Calculated properties

| Formula | Space group | Case | Method | Remark | Result |
|---|---|---|---|---|---|
| monoclinic ZrO2 | P21/c | F on O's site next to Sr on Zr's site, charge 0, spin 1/2, on the O site with 3 Zr at a mean 2.09 Å, about C1 symmetry, nucleus: Zr with 7 O at 2.04 to 2.31 Å, 3.94 Å from the atom with the most spin | HSE06 hybrid DFT | this charge is never the stable one; the isotropic part is numerically unsure by about 3 MHz; the isotropic part lacks core polarization | ⁹¹Zr Fermi contact term A_iso -8.94 MHz |
| Si-terminated (021) surface of C49-TiSi2 containing one Ge-on-Ti point defect at a depth of 4.2 Å | - | axes a < c < b | BEEF-vdW on rescaled rev-vdW-DF2 geometries | the same calculation in rev-vdW-DF2 missed its lab check on pure metals; the real surface would probably be partly covered by its own adatoms | formation energy of substitutional Ge on the Ti site (referenced to the elemental solids) 4.80 eV |
| amorphous In-Zn oxide (In:Zn = 1:5) | - | Zn atom (bonded to 4 O; 3.09 Å from the defect) at interstitial H (charge +1; as a hydroxyl; nearest metals Zn at 2.2 Å, Zn at 2.3 Å, Zn at 2.5 Å, Zn at 2.8 Å and Zn at 2.9 Å) | HSE06 on r2SCAN geometries | such values missed their lab check; a learned potential made the glass | QCC C_Q for Zn-67 23.2 MHz |
| hydroxylated m-HfO2(-111) with 2.3 terminal and 2.3 bridging OH per nm² | - | reaction O-H* + GeF4 → O-GeF3* + HF (first ligand exchange), 1.31 nm² cell | r2SCAN+rVV10 | this method missed its lab check on barriers | relative energy of the TS (separated reactants = 0) -2.04 eV; back-reaction barrier from the surface-bound products 0.66 eV |
| magnesium oxide | Fm-3m, #225 | rhodium on the magnesium site, charge +2, spin 1/2, about D4h symmetry, nucleus: Mg with 6 O at 2.05 to 2.15 Å, 3.03 Å from the atom with the most spin, mean of 4 alike | r2SCAN on HSE06 geometries | - | ²⁵Mg NQCC -2.88 MHz; Voronoi atomic spin population ρ 0.004 electrons |
| zinc orthostannate | P4122, #91 | platinum on the tin site | r2SCAN meta-GGA | the spin is unsure | unpaired-electron count n_unp at a net charge of +1 1; unpaired-electron count n_unp at a net charge of 0 0.0; on-site magnetic moment of Pt in the +1 charge state, integrated over the PAW sphere 0.27 Bohr magnetons |
| amorphous Ga2O3 (a-Ga2O3) | - | O atom (bonded to 3 Ga; 2.66 Å from the defect) at an O vacancy holding two H (charge +2; as one H on metal and a hydroxyl; the missing O was bonded to 3 Ga; nearest metals Ga at 1.8 Å, Ga at 1.9 Å, Ga at 2.3 Å, Ga at 3.0 Å and Ga at 3.7 Å) | HSE06 on r2SCAN geometries | such values missed their lab check; a learned potential made the glass | ¹⁷O quadrupole coupling constant (C_Q) 5.98 MHz |
| V_O–H pair near the Al2O3/GaN(0001) heterointerface | - | 4.8 Å into the amorphous Al2O3 from interface 1, the Ga face, (0001), of GaN against Al2O3 | TASK | one site in one model; a metastable level in HSE06; includes a wider rearrangement of the stack; the same calculation in HSE06 missed its lab check | (0/-1) charge transition level above the VBM of GaN 2.86 eV |
| gaseous GeCl3(NiPr2) | - | name: trichloro(diisopropylamino)germane | G0W0@ωB97X-D3(BJ)//ωB97X-D3(BJ) | - | binding energy of occupied level 1, counted from the highest, with levels of like energy grouped 9.0 eV; binding energy of occupied level 2, counted from the highest, with levels of like energy grouped 11.4 eV; binding energy of occupied level 3, counted from the highest, with levels of like energy grouped 11.6 eV; binding energy of occupied level 4, counted from the highest, with levels of like energy grouped 11.8 eV; binding energy of occupied level 5, counted from the highest, with levels of like energy grouped 12.1 eV; binding energy of occupied level 6, counted from the highest, with levels of like energy grouped 12.4 eV |
| beta-silicon carbide | - | defect pair of a carbon-on-silicon antisite defect and a silicon vacancy, in its lowest form at each charge | DD-r2SCAN | the spin is unsure; not checked against measurements | ΔV_rel (q = -1, E_F = E_V) -7.3 Å³; charge-state -1 relaxation volume, Fermi level pinned to the conduction band edge -7.0 Å³; (dE_f/dε_∥)_min over orientations, (001) biaxial strain, tension positive, q = -1, E_F = E_VBM 90 meV/%; maximum dE_f/dε over defect orientations for biaxial tensile strain in the (001) plane, q = -1, E_F at the VBM 171 meV/%; lowest slope of formation energy vs. tensile strain among defect orientations, uniaxial stress along [110], charge -1, Fermi level at the valence band maximum 20 meV/%; max. dE_f/dε over orientations (uniaxial stress ∥ [110], tensile ε > 0, q = -1, E_F = E_VBM) 102 meV/% |
| hydrogen interstitial defect in amorphous In-Ga-Mg oxide of metal composition In:Ga:Mg = 1:1:1 | - | 154-atom sample no. 1 | HSE06 + transition-state theory with r2SCAN prefactors | a learned potential made the glass; the activation energy is too high, to judge by measurements on In-Ga-Zn oxides; corrected for the glass's own relaxation | log D (base 10, D in cm²/s) for the +1 charge state at 100 °C -18.8; log D (base 10, D in cm²/s) for the +1 charge state at 200 °C -14.9; log D (base 10, D in cm²/s) for the +1 charge state at 300 °C -12.5; log D (base 10, D in cm²/s) for the +1 charge state at 400 °C -10.8 |
| (B + Ta)-doped rutile TiO2 (16-f.u. cell, Ti sites substituted with 1 B and 1 Ta) | - | lowest arrangement found, stress-free, space group P1, the ideal rutile cell's axes a ≤ b | r2SCAN+rVV10 | this method missed its lab check; the rutile cell can't hold a distortion that may lower it; the cell is polar, so this may be a frozen ferroelectric's response; undoped rutile TiO2 comes out much too soft | wavenumber of the soft transverse optical phonon polarised along a 68 cm⁻¹; soft-mode frequency ω_s in the b direction 75 cm⁻¹; soft phonon frequency for polarization along c 78 cm⁻¹; soft-mode fraction of the ionic dielectric constant along a 0.37; soft-mode dielectric strength normalised to the sum over all polar phonons (E ∥ b) 0.19; soft-mode fraction of the ionic dielectric tensor component ε_ion,cc 0.29 |
| α-cristobalite SiO2(101) slab bearing 4.9 single silanols (≡Si-OH) per square nanometer of surface | - | band of the torsion of OH bonded to Si (one mode per cell) at the reacting site after the step O-HfCl(OH)2* + H2O → O-Hf(OH)3* + HCl (earlier: HfCl4 binds at O-H and loses Cl as HCl, then H2O replaces the grafted group's Cl with OH, releasing HCl (twice)), 1.6 nm² cell | DFT (PBEsol) | such values missed their lab check in r2SCAN+rVV10; the product may have lower forms | harmonic wavenumber 870 cm⁻¹ |
| titanium carbide | Fm-3m, #225 | rhenium on the titanium site, rich limits set by the pure elements or spontaneous vacancies, ignoring other compounds | r2SCAN meta-GGA | not checked against measurements | Re impurity formation energy in the Ti-rich limit, referenced to bulk Re 0.72 eV; Re impurity formation energy in the C-rich limit, referenced to bulk Re -0.08 eV |
| amorphous In-Ga-Zn oxide (In:Ga:Zn = 4:1:1) | - | In atom (bonded to 5 O at 2.04 to 2.19 Å), defect-free, quenched sample 7 | HSE06 on r2SCAN geometries | such values missed their lab check, which had only other elements; a learned potential made the glass | C_Q(¹¹⁵In) 174 MHz |
| W(110), with half a layer of O in threefold hollows (2×1), after adsorbing 21.2 F per nm² | - | reaction HF(g) → F(surface) + 1/2 H2(g), 1.13 nm² cell | rev-vdW-DF2//r2SCAN+rVV10 | r2SCAN+rVV10 missed its lab check; a rebuilt layer, which a real surface needn't reach | mean energy of reaction for building up this coverage from zero -0.55 eV |
| gas-phase protolysis NbH3Cp2 + CH3OH → NbH3(CH3O)Cp + CpH | - | - | PBE0-D3(BJ)//ωB97X-D3(BJ) | the same calculation in ωB97M-V missed its lab check on activation energies | enthalpy of the singlet transition state relative to the separated reactants at 298 K 141.5 kJ/mol |
| alpha-Al2O3 | R-3c | Ga on Al's site next to interstitial O, charge +1, C1 symmetry, local vibrational mode: the only one, mainly a stretch of O-O | r2SCAN meta-GGA | its lab check passed, but had no case like this | Δω_harm (¹⁶O → ¹⁸O at the defect O) -30.1 cm⁻¹; ν_harm(¹⁸O) − ν_harm(¹⁶O) for substitution of one oxygen atom 1.35 Å from the O of the defect -31.1 cm⁻¹ |
| pristine iridium (111) substrate | - | Al atom (bonded to 3 N, and to Ir of the surface) of intact adsorbed Al(NMe2)3, coverage 0.98 per nm² | r2SCAN on r2SCAN+rVV10 geometries | - | ground-state Bader charge of Al 2.35 e; net Bader charge of the core-ionized aluminum atom, core-hole charge included 2.19 e; increase in the adsorbate's Bader electron population with the core hole (an overestimate of the charge transfer) 1.10 |
| clean GaP(110) surface | - | reaction Te(C2H5)2(g) → TeC2H5* + C2H5* (dissociative adsorption; TeC2H5 goes to the Ga atom and C2H5 to the P atom) at two bonded surface atoms (bare Ga and bare P), 1.25 nm² cell | r2SCAN+rVV10 | charges from the smooth valence density | net Bader charge of the reacting P at the TS -0.74 e; net Bader charge of the reacting Ga at the TS 0.79 e; net Bader charge of the reacting Te at the TS 0.04 e; net Bader charge of the reacting C at the TS -0.10 e |
| diamond cubic silicon | - | defect pair of an indium substitutional and interstitial nickel, net spin 1 μB at charge 0 and 0 μB at charge -1, in a metastable form at charge -1 | HSE06 hybrid DFT | - | ΔQ in the one-dimensional configuration coordinate diagram (0/-1) 1.46 amu^½ Å; maximum atomic displacement between charge states 0 and -1 0.15 Å |
| HfZrO4 | Pc | N on O's site next to W on Hf's site, polar orthorhombic phase, Hf and Zr in alternate (001) planes, charge 0, spin 1/2, on the O site with 2 Hf and 1 Zr at a mean 2.11 Å, about C1 symmetry, nucleus: O with 1 Hf at 2.02 Å and 2 Zr at 2.03 to 2.14 Å, 2.77 Å from the atom with the most spin | PBEsol on HSE06 geometries | the sign means little, as η is near 1 | nuclear quadrupole coupling constant of ¹⁷O -0.87 MHz |
| gaseous P(O)H | - | name: hydridooxophosphorus | G0W0@ωB97X-D3(BJ)//ωB97X-D3(BJ) | not checked against measurements | binding energy of occupied level 5, counted from the highest, with levels of like energy grouped 31.1 eV |
| amorphous In-Ga mixed oxide with a molar In-to-Ga ratio of 1:2 | - | O atom (bonded to 3 Ga; 3.45 Å from the defect) at an O vacancy (charge 0; the missing O was bonded to 3 In and 1 Ga; nearest metals Ga at 1.8 Å, In at 2.0 Å, In at 2.0 Å, In at 2.8 Å and In at 3.6 Å) | LAK on r2SCAN geometries | such values missed their lab check; a learned potential made the glass | ¹⁷O quadrupole coupling constant (C_Q) 4.43 MHz |
| the aqueous oxidation of the Si-H bond of SiH2(CH3)-H (a cluster model of hydrogen-rich SiC or SiCO) by peracetic acid | - | 3 further explicit waters, etchant at 1 mol/L, multistep oxidation | ωB97M-V/SMD//B3LYP-D4 | this method missed its lab check | complexation free energy at 25 °C (reactant complex minus separated reactants) 21.5 kJ/mol; free energy of the Si–O bond-forming transition state TS1 relative to the isolated reactants at 25 °C 122.3 kJ/mol; ΔG_IM relative to the sum of the isolated reactants (adduct intermediate, T = 25 °C) 114.3 kJ/mol; free energy of the second transition state (H–O bond forming, Si–H and O–O bonds breaking, hydrogen transfer) with respect to the isolated reactants at 25 °C 141.8 kJ/mol; ΔG(separated reactants → product complex) at 25 °C -409.0 kJ/mol |
| H loss from adsorbed AlH(CH3)2 to give Al(CH3)2* and H* on the Al/Ir termination of IrAl(110) after preadsorption of 7.8 CH3/nm² | - | 1.02 nm² cell | harmonic transition-state theory on rev-vdW-DF2 | this method missed its lab check on clean surfaces' barriers; an adsorbed state may be short-lived; the surface itself rearranges; the layer rearranges into a higher form than its reference, and a lower one may exist | log10(k_1/s⁻¹), forward step, T = 200 °C 1.4; log10(k_1/s⁻¹), forward step, T = 300 °C 3.0; log10(k_1/s⁻¹), forward step, T = 400 °C 4.2; log10 k_b (s⁻¹ per site, unit coverages) at 300 °C 1.1 |
| the reaction Ni(CH2CHCH2)2* → Ni(CH2CHCH2)* + CH2CHCH2* on Ni/Si-terminated NiSi(111) precovered with 2.6 N(CH3)2 per nm² | - | 1.16 nm² cell | harmonic transition-state theory on rev-vdW-DF2 | this method missed its lab check on clean surfaces' barriers; the layer rearranges into a higher form than its reference, and a lower one may exist; any barrier to entering the layer is left out; no saddle was found on the path; may be too fast, as any rise to the separated fragments isn't counted | common logarithm of the reaction probability per surface collision from the gas phase at 300 °C, layer blocking not included 0.0 |
| rutile germanium dioxide | P42/mnm, #136 | defect pair of aluminum on the germanium site and an oxygen vacancy, in its lowest form at each charge | HSE06 hybrid DFT | not checked against measurements | change in defect formation energy at -1.5% volumetric strain under hydrostatic deformation, charge state -1, Fermi level at the VBM 37 meV; change in defect formation energy at +1.5% volumetric strain under hydrostatic deformation, charge state -1, Fermi level at the VBM -51 meV; strain-induced shift in formation energy under -2% in-plane biaxial strain on (001), q = -1, E_F = E_VBM 238 meV; strain-induced shift in formation energy under +2% in-plane biaxial strain on (001), q = -1, E_F = E_VBM -284 meV; ΔE_f (q = -1, E_F = E_VBM) at -1% strain under uniaxial stress along [100] 42 meV; ΔE_f (q = -1, E_F = E_VBM) at +1% strain under uniaxial stress along [100] -32 meV |
| B diffusion along the Σ9 (221)[1-10] symmetric tilt grain boundary in bcc Mo | - | - | DFT (PBEsol) | the same calculation in r2SCAN missed its lab check | E_a along [1-10], with any defect formation energy included 1.50 eV; E_a along [11-4], with any defect formation energy included 2.33 eV; minimum activation energy over directions, referenced to bulk diffusion 0.27 eV; Q_gb,min − Q_bulk + E_seg -2.64 eV |
| gaseous Fe(C4H6)(CO)3 | - | name: (butadiene)tricarbonyliron | G0W0@ωB97X-D3(BJ)//ωB97X-D3(BJ) | not checked against measurements | binding energy of occupied level 7, counted from the highest, with levels of like energy grouped 13.3 eV; binding energy of occupied level 8, counted from the highest, with levels of like energy grouped 13.4 eV; binding energy of occupied level 9, counted from the highest, with levels of like energy grouped 13.9 eV; binding energy of occupied level 10, counted from the highest, with levels of like energy grouped 14.4 eV; binding energy of occupied level 11, counted from the highest, with levels of like energy grouped 14.7 eV; binding energy of occupied level 12, counted from the highest, with levels of like energy grouped 15.4 eV |
| rhodium aluminide | Pm-3m, #221 | vacancy-mediated migration of gallium, on Al's site, paired with a vacancy of Al | optB86b-vdW on r2SCAN geometries | not checked against measurements; activation energies built on it missed their lab check | migration barrier in all three dimensions 1.99 eV; maximum saddle-point energy of the dopant-moving jumps, with the lowest dopant–vacancy pair as zero 1.64 eV |
| bixbyite indium oxide | - | selenium on the oxygen site, net spin 1 μB at charge +3 and 0 μB at charge +2, in a metastable form at charge +3 | r2SCAN meta-GGA | it has rearranged away from the named sites; one charge is never the lowest (negative U); one charge would lose its carrier to a band; from an extrapolated curve; such barriers missed their lab check, and real ones can be far lower | electron capture barrier from Marcus theory (initial charge state +3) 1.23 eV |